r2SCAN meta-GGA run on B at the Σ17 (530)[001] symmetric tilt grain boundary in bcc W, substituting for W 0.6 Å from the boundary plane, one solute atom per 0.88 nm² (remark: this method missed its lab check; the solute relaxes over 1 Å off that site) finished: segregation energy relative to an interstitial site in bulk W (negative = favorable segregation) = -2.21 eV